Calculated properties

With HISS+SOC, we obtain for Mg2Cd2HgTe5 (R3m) a calculated band gap of 1.25 eV.
Calculations on RhIrCu4 (P4/mmm) with optB86b-vdW yield a calculated band gap of 0.00 eV.
Calculations on Pd3Zn2Al (Cmmm) with r²SCAN yield a calculated band gap of 0.00 eV.
Calculations on LaIrSb (P63/mmc) (on the lattice of LaNiSb) with GGA-PBEsol yield a calculated band gap of 0.00 eV.